We ran r2SCAN+D4 on BaSrCuAsO (Cm) (remark: doubtful: a label or description may not fit the structure that was computed) and found that its energy relative to the Pm order with 57% unlike pairs is 4.342 meV/atom.